formula; space group; system; experiment; functional; remark; result
OsSbTe; P21/c, monoclinic; -; density 10.96 g/cm³ (arsenopyrite type, 298 K, X-ray density); r2SCANh; -; "calculated least direct gap 1.82 eV; calculated band gap with spin-orbit coupling 1.42 eV; density 10.96 g/cm³; energy above competing phases -12 meV/atom"
MgInAlO4; Cmcm, orthorhombic; (112) facet; -; r²SCAN; -; ionization potential 6.11 eV
PdBe7Sn8As16; I-4, tetragonal; -; -; r2SCANh; -; calculated band gap 0.00 eV
DyAgO2; R-3m; (01-12) surface; -; r²SCAN; 4f levels left out; ionization potential 5.21 eV
NaBiO2; C2/c, monoclinic; -; -; HSE; -; calculated band gap 2.00 eV
Ba6ZrO8; Fm-3m, cubic; -; -; r2SCAN+rVV10; -; "density 5.61 g/cm³; energy above competing phases 70 meV/atom; cohesive energy 5.86 eV/atom"
Lu2Mo4O15; P-1, triclinic; -; -; r2SCAN+U; -; magnetic moment 0.00 μB/atom
Pb4SnTeS4; R3m; -; -; HSE06+D3; -; calculated band gap 0.50 eV
Fe3Ir5; Cmmm, orthorhombic; (021) facet; -; r²SCAN; -; surface energy 2.79 J/m2
CdSb2O6; P-31m; -; -; r2SCAN+rVV10; -; magnetic moment 0.00 μB/atom
hafnon (HfSiO4); -; -; -; the study of doping limits (r2SCAN, against HSE06's band edges); -; "p-type doping limit above the valence-band top 0.90 eV; n-type doping limit below the conduction-band bottom 0.98 eV"
FeB2; Pnma, orthorhombic; -; -; the RPA on formation and cohesion (on r2SCAN's orbitals); -; "formation energy by the RPA -0.18 eV per atom; cohesive energy by the RPA 5.31 eV per atom"
kesterite Cu2ZnSnSe4; I-4, tetragonal; (101) facet; -; r2SCAN+rVV10; -; surface energy 0.56 J/m2
Ba3SiO5; I4/mcm, tetragonal; -; -; r2SCAN+rVV10, averaged at 300 K; -; mean hole mass 1.34 mₑ
Cu11Al9; P2/m, monoclinic; (010) facet; -; r²SCAN; on the CuAl side of (010), next to Al, at a higher saddle than the lowest, with the bond at 1.23 Å; transition-state energy for splitting N2 in r2SCAN 0.82 eV
CsOsO3N; Pnma; (110) surface; -; r²SCAN; -; surface energy 0.16 J/m2